First-principles data

According to band alignment (HSE06, as a correction to r²SCAN), the (010) facet of gamma-Ca2SiO4 (against: SiC) (remark: about 0.4 eV more on a face of like energy) has an Ev(cubic SiC) − Ev at the HSE06 level of -0.64 eV and a HSE06 minimum band offset with respect to cubic SiC of -0.64 eV.